Simulation summary

At the DFT (r2SCAN) level, Ba7Al13 in P-3m1 shows a shear modulus of 31 GPa and a Young's modulus of 73 GPa.

According to DFT (r2SCAN), K3EuV2O8 in P21/m has a shear modulus of 23 GPa and a Young's modulus of 60 GPa.